Calculated properties

Crystal, Symmetry, System, Method, Calculated electronic band gap [eV]
Cu2ZnGaTe4, I-4, +1% uniaxial strain along [100], HSE06, 0.00
MnAu3Cu, "C2/c, #15", -, HSE06, 0.00
CaZnC2O6, R-3, -, evGW0@r²SCAN, 7.69
TiTa2RhAl8, Pmm2, -, TASK, 0.00
RbCuC2, P42/mmc, -, LC-ωPBE, 8.08
Sr3Hg2P4, "C2/m, #12", +2% isotropic strain within the (010) plane, PBEsol, 0.00
CHF3, "P63, #173", under an applied pressure of 8 GPa, HSE06+D3, 12.57
Ni3Sb, "Pm-3m, #221", -, PBEsol, 0.00
Ag2ZnSiTe4, "I-4, #82", -, WC, 0.58
InAl4N2As3, "R3m, #160", constrained to the InGa4N2As3 lattice, HSE06, 0.00
PtNiAl2, I-4m2, -, HSE03, 0.00
Cu2GaVS4, "I-4, #82", -, LC-ωPBE, 6.81